With DD-r2SCAN, we obtain for Bi on Si's site next to interstitial Cl in diamond cubic Si (space group Fd-3m) (net spin 0 μB at charge +2 and 1 μB at charge +1) (remark: one charge is never the lowest (negative U); the pair isn't bound at some charges; such values missed their lab check) a vertical photoionization energy (electron release from charge +1) of 0.78 eV and a vertical emission energy if radiative (hole capture at charge +1) of 0.37 eV.

With HSE06 hybrid DFT, we obtain for a Se-for-O substitution in bixbyite indium oxide (space group Ia$\bar{3}$) (net spin 0 μB at charge +2 and 1 μB at charge +1) (remark: one charge is never the lowest (negative U); such energies were too low in their lab check) a vertical photoionization energy (electron release from charge +1) of 2.43 eV.

Calculations on a substitutional S impurity paired with a F interstitial in alpha-germanium (net spin 1 μB at charge 0 and 0 μB at charge -1) with HISS (remark: one charge is never the lowest (negative U); it has rearranged away from the named sites; such values missed their lab check) yield a vertical photoionization energy (electron release from charge -1) of 0.71 eV and a vertical emission energy if radiative (hole capture at charge -1) of 0.35 eV.

With HISS, we obtain for a Mg-for-Hf substitution paired with an O monovacancy in ordered Hf$_{0.5}$Zr$_{0.5}$O$_2$ (space group Pc) (on the O site with 2 Hf + 1 Zr neighbours at a mean 2.11 Å, net spin 0 μB at charge +2 and 1 μB at charge +1) (remark: a lower electronic state was found; one charge is never the lowest (negative U); the host also self-traps holes; such values missed their lab check) a vertical photoionization energy (hole release from charge +2) of 6.28 eV.

Calculations on an Al monovacancy in θ-alumina (on the Al site with 4 O neighbours at a mean 1.77 Å, net spin 2 μB at charge +1 and 3 μB at charge 0) with DD-r2SCAN (remark: the spin is unsure; such values missed their lab check) yield a vertical photoionization energy (electron release from charge 0) of 8.59 eV and a vertical emission energy if radiative (hole capture at charge 0) of 0.06 eV.

With HISS, we obtain for a Zn-for-Al substitution paired with a H interstitial in wurtzite aluminum nitride (space group P6$_3$mc) (net spin 0 μB at charge 0 and 1 μB at charge -1, in a metastable form at charge 0) (remark: one charge is never the lowest (negative U); such values missed their lab check) a vertical photoionization energy (electron release from charge -1) of 5.47 eV and a vertical emission energy if radiative (hole capture at charge -1) of 1.15 eV.

Calculations on a C-for-O substitution paired with an O monovacancy in beta-gallium oxide (on the O site with 4 Ga neighbours at a mean 2.01 Å and the O site with 3 Ga neighbours at a mean 1.87 Å, net spin 1 μB at charge +3 and 0 μB at charge +2) with HSE06 hybrid DFT (remark: one charge is never the lowest (negative U); the pair isn't bound at some charges; the host also self-traps holes; such energies were too low in their lab check) yield a vertical photoionization energy (hole release from charge +3) of 2.43 eV.

With r2SCAN meta-GGA, we obtain for a W-for-Hf substitution in hafnium oxide (space group Pca2$_1$) (net spin 3 μB at charge -1 and 2 μB at charge -2) (remark: one charge is never the lowest (negative U); such energies were too low in their lab check) a vertical photoionization energy (electron release from charge -2) of 2.04 eV and a vertical emission energy if radiative (hole capture at charge -2) of 2.90 eV.

With DD-r2SCAN, we obtain for an As monovacancy paired with a H interstitial in zincblende gallium arsenide (space group F$\bar{4}$3m) (net spin 0 μB at charge 0 and 1 μB at charge -1, in a metastable form at charge 0 and -1) (remark: one charge is never the lowest (negative U); such values missed their lab check) a vertical photoionization energy (electron release from charge -1) of 0.58 eV and a vertical emission energy if radiative (hole capture at charge -1) of 0.76 eV.

With HSE06 hybrid DFT, we obtain for N on O's site next to Zn on Ga's site in InGaZnO4 (space group P2/m) (with its cations ordered, on the O site with 2 Ga + 2 Zn neighbours at a mean 1.99 Å, net spin 2 μB at charge +2 and 1 μB at charge +1, in a metastable form at charge +1) (remark: one charge is never the lowest (negative U); such energies were too low in their lab check) a vertical photoionization energy (electron release from charge +1) of 2.46 eV and a vertical emission energy if radiative (hole capture at charge +1) of 0.56 eV.

Calculations on an Ir-for-Ti substitution in rutile (titanium dioxide) (net spin 0 μB at charge -1 and 1 μB at charge -2) with HISS (remark: depends on the cell's size; such values missed their lab check) yield a vertical photoionization energy (electron release from charge -2) of 1.86 eV.

With HSE06 hybrid DFT, we obtain for F on N's site next to interstitial H in wurtzite GaN (space group P63mc) (net spin 0 μB at charge +3 and 1 μB at charge +2) (remark: one charge is never the lowest (negative U); the pair isn't bound at some charges; such energies were too low in their lab check) a vertical photoionization energy (electron release from charge +2) of 1.85 eV and a vertical emission energy if radiative (hole capture at charge +2) of 1.37 eV.